Simulation summary

gas-phase dissociative ionization e⁻ + MnCp(CO)(SMe2) → MnCp(SMe2) + CO⁺ + 2 e⁻ by ωB97M-V//ωB97X-D3(BJ) (remark: not checked against measurements) => thermochemical onset at 0 K 15.21 eV
monoclinic hafnium(IV) oxide [P2₁/c], Ta–Si complex (Ta(Hf)–Si(Hf)), charge 0, spin 1/2, about C1 symmetry, nucleus: Hf with 7 O at 2.04 to 2.24 Å, 3.46 Å from the atom with the most spin by PBEsol on HSE06 geometries (remark: hardly checked against measurements for such a metal; the isotropic part lacks core polarization) => isotropic hyperfine coupling constant of ¹⁷⁷Hf 15.0 MHz, axial part (A∥ − A_iso)/2 of the ¹⁷⁷Hf hyperfine tensor 1.08 MHz
osmium [P6₃/mmc], Rh dissolved by RPBE on r2SCAN geometries (remark: the same calculation in r2SCAN missed its lab check on differences between solutes) => equilibrium E_a for diffusion via vacancies, from the ground-state site 5.88 eV
reaction 2 MoO2F2(g) + 3/2 CH3CH2I(g) → Mo(s) + MoOF4(g) + 3 CO(g) + 3 H2(g) + 3/2 HI(g) by r2SCAN+rVV10//rev-vdW-DF2 (remark: this method missed its lab check, putting depositions too far uphill) => reaction energy (electronic) 6.36 eV, thermodynamic driving force as ΔG of reaction at 200 °C, each gas at 1 bar 2.44 eV, thermodynamic driving force as ΔG of reaction at 300 °C, each gas at 1 bar 1.80 eV, thermodynamic driving force as ΔG of reaction at 400 °C, each gas at 1 bar 1.16 eV
Cd-doped AlAs (F-43m, 6.8×10²⁰ cm⁻³, 3.12% of Al sites substituted), neutral dopants in a periodic supercell, undoped r2SCAN lattice parameters, without SOC by HSE06 on r2SCAN geometries (remark: not checked against measurements) => valence band maximum relative to the Fermi level 0.126 eV, E_C − E_F 2.107 eV
gaseous Si3H8, name: trisilane by binary-encounter-Bethe (BEB) theory on G0W0 levels//ωB97X-D3(BJ) (remark: this method missed its lab check) => peak total electron-impact ionisation cross-section 13.9 Å²
decomposition of *CH₃OH to *CH₃ and *OH on CO-modified Ru(0001) (CO coverage 9.8 nm⁻²), cell cross-section 1.02 nm^2 by r2SCAN+rVV10//rev-vdW-DF2 (remark: the same calculation in rev-vdW-DF2 missed its lab check on clean surfaces' barriers; the barrier may be too high, as the path starts above the reactants' lowest state) => activation energy from the adsorbed reactant 2.04 eV, reverse barrier referenced to the products adsorbed separately 2.54 eV, saddle-point energy with respect to the gaseous reactant 0.83 eV, transition-state destabilization relative to the clean surface, both energies referenced to the gas (positive = less stable) -0.08 eV
zinc-blende GaSb [F-43m], Au on Ga's site by DD-RSH-CAM (remark: an unsure finite-size correction; spin-orbit coupling matters here, and is left out; may be too deep; less sure for a partly filled d or f shell) => acceptor level (0/−) above E_v 0.29 eV, acceptor level (0/−) below E_c 0.72 eV, double acceptor level (−/2−) above E_v 0.53 eV, double acceptor level (−/2−) below E_c 0.48 eV